Al7O10 (C2/m), He interstitial
functional: r²SCAN
binding energy of an extra helium atom to the host lattice: -0.19 eV
volume occupied by a single inserted He atom: 3.6 Å^3
He-induced change in net cell magnetic moment (one atom added): 0.00 μ_B

NaErPd6O8 (Pm-3)
functional: r²SCAN
αV/3 at 300 K (r2SCAN, full QHA): 7.6 ppm/K
percentage of the positive CTE contribution offset by negative-Grüneisen modes at 300 K (r2SCAN): 0.00 %

GeO3Tl2 (P21/c)
functional: r²SCAN
volume per atom: 18.8 Å³/atom

AlLaN2 (P21/c)
functional: r²SCAN
ΔEf: -1.53 eV atom⁻¹

CsPt4Si4 (I4/m), face: (3 1 0)
functional: RPBE
remark: on (310)
zero-charge potential calculated with the RPBE functional: -1.09 V
EDL capacitance calculated with the RPBE functional: 12.2 μF/cm²

Cl6Cu2Re (R-3)
functional: optB88-vdW
total magnetic moment per atom: 0.00 Bohr magnetons per atom

CoGeMn (Pnma)
functional: r²SCAN
ΔEf: -0.22 eV atom⁻¹

NaLiSiB3 (R-3m)
functional: r²SCAN
volume per atom: 13.9 Å³/atom